Calculated properties

Formula  Symmetry  Theory  Remark  Result
NiPd2  C2/m, no. 12  DFT-r2SCAN  metallic, and in good metals electrons carry most of the heat  bulk-to-shear modulus ratio 2.91; speed of sound (longitudinal) 4.83 km/s; transverse sound velocity 2.35 km/s; average elastic wave velocity v_m 2.64 km/s; Debye temperature θ_D 327 K; lower limit of lattice thermal conductivity 0.92 W/m-K
Fe2Pt5  C2/c  DFT-r2SCAN  -  elastic modulus c11 309 GPa; elastic modulus c12 174 GPa; elastic modulus c13 191 GPa; elastic modulus c22 357 GPa; elastic modulus c23 178 GPa; elastic modulus c33 331 GPa
Cs3CeNd2S6  C2/m  r2SCAN+rVV10  -  m_e* 0.56 m_0
TaWRh6  P4/mmm, no. 123  DFT-r2SCAN  -  shear modulus G 171 GPa; Young's modulus E 432 GPa; Poisson's coefficient ν 0.26; density 14.3 g/cm^3; bulk modulus 300 GPa; universal anisotropy factor A_U 0.28
NbMo2Te2Se4  P3m1, no. 156  r2SCAN+rVV10  -  formation energy -0.61 eV per atom
ErScO2Te  P2_1/m, no. 11  DFT-r2SCAN  4f levels left out  energy above the hull (EAH) 0.0 meV/atom; density 6.73 g/cm^3; energy of formation including the spin-orbit interaction -3.181 eV per atom
Sc8GeP3Se4  R-3m, no. 166  DFT-r2SCAN  -  real relative permittivity (n² − k²) at 633 nm 5.9; ε_2 at 633 nm 9.0
Ba2Ca2Bi2Se  I4/mmm, no. 139  r2SCAN+rVV10  -  mean Ba Bader volume 33.7 Å^3; mean Ca Bader volume 15.2 Å^3; mean Bi Bader volume 66.3 Å^3; mean Se Bader volume 33.5 Å^3
La6PSe5  C2/m, no. 12  r2SCAN+rVV10  -  La 5d partial density of states at the Fermi level per eV per La atom 0.74; La 4f partial density of states at the Fermi level per eV per La atom 0.16; P 3p partial density of states at the Fermi level per eV per P atom 0.062; Se 4p partial density of states at the Fermi level per eV per Se atom 0.059
SrAu6Ge3  R3, no. 146  DFT-r2SCAN  -  worst-axis resistivity scaling figure of merit ρ_0 × λ 20.9 ×10⁻¹⁶ Ω m²
AuIn8Sn2  C2/m  DFT-r2SCAN  metallic, and in good metals electrons carry most of the heat  bulk-to-shear modulus ratio 4.69; speed of sound (longitudinal) 2.69 km/s; transverse sound velocity 1.09 km/s; average elastic wave velocity v_m 1.24 km/s; Debye temperature θ_D 124 K; lower limit of lattice thermal conductivity 0.31 W/m-K
CsKTlCl3  P2_1/m, no. 11  r2SCAN+rVV10  -  Cs 5p orbital occupancy per atom 6.0; occupied Cs 5p band centre relative to the VBM -6.57 eV; K 3p orbital occupancy per atom 6.0; occupied K 3p band centre relative to the VBM -11.75 eV; Tl 6s orbital occupancy per atom 1.9; occupied Tl 6s band centre relative to the VBM -3.17 eV
YAcWO6  P312, no. 149  r2SCAN + spin-orbit coupling  -  r2SCAN band gap with spin-orbit coupling 3.56 eV
BaIrZnAl2  P4/mmm  DFT-r2SCAN  -  real relative permittivity (n² − k²) at 633 nm 15; ε_2 at 633 nm 12
Li2LaNpO2Se2  P4mm  DFT-r2SCAN  -  calculated VBM–CBM gap 1.27 eV
Y3Au2Ge4  C2/m, no. 12  DFT-r2SCAN  -  C_abs/V of a small sphere in water (400–700 nm) 15 μm²/μm³; C_abs/V of a small sphere in water (700–1350 nm) 5.8 μm²/μm³